Computed values

PBE+D3 run on ordered AlP0.5As0.5 (No. 160), neutral Al monovacancy (V(Al)) (next to 1 As and 3 P), 28-atom cell, from the pure elements (remark: doubtful: it includes the strain energy of another functional's geometry) finished: formation energy = 5.0 eV
PBEsol run on Ba2CoWO6 (No. 225), neutral O monovacancy (V(O)), 30-atom cell, from the pure elements finished: formation energy = 4.4 eV
PET-OMat-S (machine-learned potential) run on ordered W0.75Mo0.25Se1.75Te0.25 (No. 156), neutral Se monovacancy (V(Se)) (site 6 of 7), 36-atom cell, from the pure elements (remark: doubtful: it includes the strain energy of another functional's geometry) finished: formation energy = 2.9 eV
PW91 run on CuCrO2 (No. 12), neutral Cu monovacancy (V(Cu)), 32-atom cell, from the pure elements (remark: doubtful: it includes the strain energy of another functional's geometry) finished: formation energy = 0.7 eV
r2SCAN run on VTaNbC3 (No. 156), neutral vanadium-on-Nb antisite defect, 24-atom cell, from the pure elements finished: formation energy = 0.3 eV
PET-OMat-S (machine-learned potential) run on BaZnAsF (No. 129), neutral Zn monovacancy (V(Zn)), 32-atom cell, from the pure elements finished: formation energy = 1.8 eV
PBEsol run on ordered Sn0.5Si0.5O2 (No. 7), neutral native O interstitial (O(i)), 24-atom cell, from the pure elements finished: formation energy = 1.2 eV
MACE-MPA-0+D3(BJ) (machine-learned potential) run on TaNbO5 (No. 11), neutral Ta monovacancy (V(Ta)), 28-atom cell, from the pure elements finished: formation energy = 13.4 eV
r2SCAN run on CdHg4S5 (I-4m2), neutral Cd interstitial, 30-atom cell, from the pure elements (remark: doubtful: it includes the strain energy of another functional's geometry) finished: formation energy = 1.8 eV
PBEsol run on LiAsSe2 (C2/m), neutral Se vacancy (6-fold site), 32-atom cell, from the pure elements finished: formation energy = 1.1 eV
SCAN run on Mg5Hg3 (P63/mcm), neutral Hg-on-Mg antisite (5-fold site), 32-atom cell, Mg-rich (remark: doubtful: it includes the strain energy of another functional's geometry) finished: formation energy = 1.6 eV
LDA run on wurtzite AlP, neutral Al monovacancy (V(Al)), 36-atom cell, Al-rich (remark: doubtful: it includes the strain energy of another functional's geometry) finished: formation energy = 5.3 eV